At the HSE06 on r²SCAN geometries level, an O atom (neighbours Ga at 1.85 Å (which has 4 O), Zn at 2.04 Å (5 O), In at 2.22 Å (5 O), Zn at 2.37 Å (5 O); 3.62 Å from the defect) at an O vacancy holding one H (charge -1; as H on metal; the missing O was bonded to 3 In and 1 Zn; nearest metals Zn at 1.7 Å, In at 2.0 Å, In at 2.3 Å, In at 2.3 Å and Zn at 3.0 Å) in glassy InGaZnO4 (remark: such values missed their lab check; a learned potential made the glass; it may ionize in a larger cell; metals trap two of the electrons, and in HSE06 such forms are almost never as stable as charge +1) shows a C_Q(¹⁷O) of 3.57 MHz and a ηQ of 0.85.